When Nb1 Ru3 Ta1 (space group Cmcm) is calculated with MACE-MPA-0 (machine-learned potential), the bulk modulus B_0 is 210 GPa.

When a substitutional Cd impurity at the Mg site (CdMg) in Ag1 Mg1 Sr2 (space group Fm-3m) (1/8 substitution) is calculated with GGA-PBEsol, the substitution energy is -0.65 eV.

When a neutral missing P atom (VP) (site 2 of 2) in F2 Mg1 Mn2 O8 P2 (space group P1) (relative to the pure elements, supercell of 30 atoms) is calculated with r2SCAN meta-GGA (remark: doubtful: the cell isn't fully relaxed), the formation energy E_f is 10.94 eV.

We ran GGA-PBEsol on Co4 Fe5 Ni1 (space group P4/m) and found that its min. optical phonon freq. at Γ (imag. as negative) is 94.45 cm⁻¹.

When Bi1 Hf1 Mg1 (space group Fmmm) is calculated with r2SCAN meta-GGA, the V/N is 24.1 Å³ per atom.

We ran GGA-PBEsol on a substitutional Al impurity at the Ta site (AlTa) in WC-type tantalum(III) nitride (1/18 substitution) and found that its near-Fermi-level density of states (DOS, window half-width ≈ 0.4 eV) is 0.267 states/eV per atom.

When Ag1 Cu5 Ti4 (space group Cmmm) is calculated with r2SCAN meta-GGA, the formation energy is -0.03 eV per atom.

We ran r2SCAN meta-GGA on Ag7 Pd3 (space group P-1) and found that its a-axis lattice constant is 4.071 Å, its b-axis lattice constant is 5.699 Å and its lattice parameter c is 7.535 Å.

We ran r2SCAN meta-GGA on a (001) film of CrAl2 (about 12 Å thick, with Mg for the outermost Al) (remark: doubtful) and found that its E_vac − E_F is 4.16 eV.

We ran HSE06+D3(BJ) on an ultrathin sheet of ordered Sn0.8Ge0.2S0.8Se1.2 (space group Cm) (layer count 1) (remark: doubtful: it includes the strain energy of another functional's geometry) and found that its formation energy is -0.33 eV per atom.

We ran HSE06 hybrid DFT on a substitutional Cu impurity at the Zn site (CuZn) in Al1 N1 O2 Zn2 (space group Cmc21) (1/12 substitution) (remark: doubtful) and found that its theoretical maximum gap around the Fermi energy is 2.589 eV.

When a substitutional Ga impurity at the In site (GaIn) in In1 Pt6 W1 (space group P4/mmm) (1/4 substitution) is calculated with r2SCAN+SOC, the near-Fermi-level density of states (DOS, window half-width ≈ 0.4 eV) is 0.581 states/eV per atom.

When the Ir2 Mg1 Ti2(101) surface (space group P4/mbm) (film 10.9 angstroms in thickness) is calculated with MACE-MPA-0 (machine-learned potential), the γ_surf is 1.96 J/m^2.

We ran DFT-LDA on the Ge1 Si1 Sn1(010) surface (space group Imma) (H-capped slab of thickness 6.3 Å) and found that its electron affinity (EA) is 3.72 eV.

When a thin (100)-oriented layer of Co3 W1 (~8 Å slab cut parallel to {0001} of the hexagonal parent structure, with Cu occupying the outermost Co sites) is calculated with HISS, the theoretical E_gap is 0.00 eV.

We ran r2SCAN meta-GGA on the Cd1 O3 Pb1(10-11) surface (space group R-3) (film 9.3 angstroms in thickness) and found that its ionization potential is 6.65 eV.

When Nb1 Ta10 (space group C2/m) is calculated with GGA-PBEsol, the Θ_D (elastic) is 268.3 K.

We ran TASK on Au substituting for Zn in Sc3ZnAl3Si2 (space group P-62m) (16.7% Au) and found that its near-Fermi-level density of states (DOS, window half-width ≈ 0.4 eV) is 0.412 states/eV per atom.

When the ordered ZnSe0.5Te0.5(110) surface (space group I-42d) (film 18.6 angstroms in thickness) is calculated with N12-SX, the electron affinity (EA) is 3.28 eV.

We ran GGA-PBEsol on the Ni2 Y1 Zn4(001) surface (space group P42/mnm) (film 10.1 angstroms in thickness) and found that its γ_surf is 1.59 J/m^2.

We ran HSE06 hybrid DFT on the ordered Cd0.75Zn0.25S0.75Se0.25(010) surface (space group Cm) (film 8.1 angstroms in thickness) and found that its theoretical smallest valence-to-conduction band gap at the same k-point is 2.866 eV.

When an ultrathin sheet of ScOBr (scandium oxide bromide) (space group Pmmn) (3L) is calculated with r2SCAN+D3(BJ)-ATM, the cleavage energy E_cl is 0.19 J/m^2.

We ran HISS on neutral Ba on the Ca site (BaCa) (next to 3 Ba, 6 Ca and 3 Sr) in Ba1 Ca4 Sr2 (space group P3m1) (28-site supercell) and found that its near-Fermi-level density of states (DOS, window half-width ≈ 0.4 eV) is 1.012 states/eV per atom.

We ran GGA-PBEsol on the As2 La3 S1(11-20) surface (space group P-3m1) (film 12.8 angstroms in thickness) and found that its γ_surf is 1.20 J/m^2.